The recoil ejection of HfF4 from the surface of m-HfO2(-111) surface, modified from bare by replacing O with 2 F (5.3 nm⁻²) (HfF4 with its bridging ligands kicked collectively along the outward normal, 3 Hf–O + 1 Hf–F + 4 F–Hf bonds to the surface, Hf depth 1.86 Å below the top atom, cell area 1.31 nm², 0 K) was studied in r2SCAN (remark: not checked against measurements), where its ΔE for removal of neutral HfF4 to infinity (all atoms frozen) equals 15.97 eV.